Calculations on a pair of substitutional titanium (replacing copper) and interstitial carbon atoms in Cu (Fm-3m) (supercell with 108 lattice sites) with RPBE on rescaled r2SCAN geometries (remark: not checked against measurements; only an order of magnitude, with no vibrational entropy) yield an equilibrium log₁₀[c_pair/(c_1 c_2)] in dilute solution at 100 °C (c_1 and c_2 for unpaired atoms, all concentrations per host atom) of 12.5 and an equilibrium log₁₀[c_pair/(c_1 c_2)] in dilute solution at 400 °C (c_1 and c_2 for unpaired atoms, all concentrations per host atom) of 7.3. With RPBE on rescaled r2SCAN geometries, we obtain for a pair of substitutional titanium (replacing aluminum) and interstitial hydrogen atoms in Al2 Cu1 (I4/mcm) (theta phase, supercell of 96 atoms when defect-free) (remark: not checked against measurements; the interaction reaches far, so further shells and periodic images may matter; only an order of magnitude, with no vibrational entropy) an equilibrium log₁₀[c_pair/(c_1 c_2)] in dilute solution at 100 °C (c_1 and c_2 for unpaired atoms, all concentrations per host atom) of 2.8 and an equilibrium log₁₀[c_pair/(c_1 c_2)] in dilute solution at 400 °C (c_1 and c_2 for unpaired atoms, all concentrations per host atom) of 2.1. Calculations on the Ru-O pair (Ru on Al's site and interstitial O) in Al (Fm-3m) (108-site supercell) with RPBE on rescaled r2SCAN geometries (remark: not checked against measurements; takes r2SCAN's k-mesh correction, which is too large for this functional; may not be converged with the k-mesh; only an order of magnitude, with no vibrational entropy) yield an equilibrium log₁₀[c_pair/(c_1 c_2)] in dilute solution at 100 °C (c_1 and c_2 for unpaired atoms, all concentrations per host atom) of 2.1 and an equilibrium log₁₀[c_pair/(c_1 c_2)] in dilute solution at 400 °C (c_1 and c_2 for unpaired atoms, all concentrations per host atom) of 1.8.